Sc5Ir3 (space group P63/mcm), neutral Sc-on-Ir antisite, 32-atom cell, Sc-rich by MS-B86bl (remark: doubtful: it includes the strain energy of another functional's geometry) -> formation energy 1.28 eV
hexagonal ordered W0.25Mo0.75STe (space group P-6m2), Bi incorporated on the S sublattice (Bi_S) (next to 3 Mo), 1 out of 16 by DFT (r2SCAN) (remark: doubtful: it includes the strain energy of another functional's geometry) -> substitution energy 2.00 eV
monoclinic Rh3PtGa2 (space group P2/m), neutral Pt vacancy (V_Pt), 24-atom simulation cell, with respect to the elemental phases by OFR2 (remark: doubtful: it includes the strain energy of another functional's geometry) -> formation energy 1.81 eV
rhombohedral TiCo2Al2 (space group R3m), (11-20) surface, film 8.2 angstroms in thickness by DFT (r2SCAN) (remark: doubtful: the cells may differ in a second way, such as a distortion that only some of them made, so their differences needn't come from the stated change) -> density of states within about 0.2 eV of the Fermi level 0.675 states/eV per atom, spin polarisation near the Fermi level -18.74 %, largest spin moment on one atom 1.382 μB
tetragonal CoPdNi2 (space group P4/mmm), (110) surface, film 7.3 angstroms in thickness by vdW-DF2 -> net magnetic moment 0.85 μB/atom
MnSe (space group R-3m), Sb substituting for Se (site 1 of 2), 1 in 12 by DFT (LDA) (remark: not the ground state) -> density of states within about 0.4 eV of the Fermi level 0.637 states/eV per atom, spin polarisation near the Fermi level -10.55 %, net spin moment of the cell 49.71 μB, largest spin moment on one atom 4.244 μB
tetragonal Fe8Pt (space group I4/mmm), (100) surface, film 12.8 angstroms in thickness by hybrid DFT (HSE06) (remark: doubtful: it includes the strain energy of another functional's geometry) -> surface energy 1.96 J/m2
monoclinic Ca2ScCu9 (space group C2/m), (100) surface, film 8.2 angstroms in thickness by DFT (r2SCAN) -> work function 3.21 eV
Ta2Nb, slab model of the (10-10) surface, ~12 Å thick ({211} of the parent cubic lattice), outermost Ta replaced by V by DFT (PBEsol) -> density of states within about 0.2 eV of the Fermi level 1.198 states/eV per atom, spin polarisation near the Fermi level -1.20 %, largest spin moment on one atom 1.493 μB
Li2SiO3 (space group Cmc21), (110) surface, 4.7 Å film by DFT (PBEsol) -> ionization energy 5.66 eV
tetragonal Cu3In (space group I4/mmm), (100) surface, film 5.7 angstroms in thickness by DFT (r2SCAN) -> work function 4.37 eV
orthorhombic KTl2F7 (space group Cmmm) by hybrid DFT (HSE06) -> calculated band gap 3.91 eV
YNbSn (space group P4/nmm), neutral Sn vacancy, 24-atom cell, from the pure elements by optB88-vdW (remark: doubtful: it includes the strain energy of another functional's geometry) -> formation energy 3.16 eV
Au2Ag8Zn, slab model of the (001) surface, around 12 Å in thickness, indices relative to the ordered structure's axes by DFT (r2SCAN) -> work function 4.28 eV
cubic NbMo15 (space group Pm-3m), neutral interstitial B atom (B_i), 32-site supercell by hybrid DFT (HSE06) -> density of states within about 0.4 eV of the Fermi level 0.468 states/eV per atom
Sc2Zn2Sn, slab model of the (100) surface, around 10 Å in thickness, indices relative to the ordered structure's axes by DFT (r2SCAN) -> density of states within about 0.2 eV of the Fermi level 0.640 states/eV per atom